Simulation summary

Compound; Space group; Case; Functional; Remark; Energy of defect formation with the Fermi level at the gap centre [eV]
YSi3N5; P212121; Al on Si's site, site 4a at 0.04 0.96 0.04, in the growth that favours it most; r2SCAN with HSE06 band edges; further charges may be stable; 0.64
RuVAs; F-43m; carbon-on-arsenic substitution, in the growth limit that most favours this defect; r2SCAN with HSE06 band edges; further charges may be stable; 4.57
Pr4Na5Si4O16F; I-4; zirconium-on-praseodymium substitution, in the growth limit that most favours this defect; r2SCAN with HSE06 band edges; further charges may be stable; -0.28
SrCu2GeSe4; Ama2; Co on Cu's site, in the growth that favours it most; r2SCAN with HSE06 band edges; further charges may be stable; 0.78
Be3ZnTe4; P-43m; beryllium self-interstitial, in the growth limit that most favours this defect; r2SCAN with HSE06 band edges; further charges may be stable; 3.40
AlCuTe2; I-42d; copper self-interstitial, in the growth limit that most favours this defect; r2SCAN+rVV10 with HSE06 band edges; -; 1.71
CuBiO2; P21/m; nitrogen-on-oxygen substitution, 2e (0.8, 0.25, 0.92), under optimal growth conditions for forming this defect; r2SCAN+rVV10 with HSE06 band edges; -; 2.97
La2SrS2F4; I4/mmm; antisite fluorine on the sulfur sublattice, in the growth limit that most favours this defect; r2SCAN with HSE06 band edges; further charges may be stable; -0.63
SnK4O4; P-1; interstitial hydrogen atom, in the growth limit that most favours this defect; r2SCAN with HSE06 band edges; further charges may be stable; 0.08
Ge4TeSe3; R3m; Ga on Ge's site, site 9b at 0.16 0.84 0.33, in the growth that favours it most; r2SCAN+rVV10 with HSE06 band edges; further charges may be stable; 0.67
GaCdPS; R3m; fluorine-on-sulfur substitution, in the growth limit that most favours this defect; r2SCAN with HSE06 band edges; further charges may be stable; 0.54
La3AgO6; P2/m; Mg on La's site, site 2n at 0.39 0.5 0.23, in equilibrium with the phases into which the crystal would decompose; r2SCAN with HSE06 band edges; -; 2.25